Calculated properties

Crystal	Space group	System	Functional	Result
CoCu2Al3	P4/mmm	-	r²SCAN	density of states within about 0.2 eV of the Fermi level 0.170 states/eV per atom; spin polarisation near the Fermi level 25.69 %; largest spin moment on one atom 0.872 μB
In4NAsBi2	P3m1	-	GGA-PBEsol	density of states within about 0.2 eV of the Fermi level 0.361 states/eV per atom
tetragonal Ni3Mo2Al	#123	-	WC	density of states within about 0.2 eV of the Fermi level 0.834 states/eV per atom
tetragonal CeLaCd3Pb3	#115	+2.4% biaxial strain in the (100) plane	revTPSS	density of states within about 0.2 eV of the Fermi level 1.236 states/eV per atom